First-principles data

Formula  Symmetry  Functional  Energy of mixing from Ga3Al2P4Sb and Ga3Al2As4Sb in the Imm2 structure [meV/atom]
ordered Ga0.6Al0.4As0.5P0.3Sb0.2  C2, #5  GFN1-xTB (tight binding)  -5.610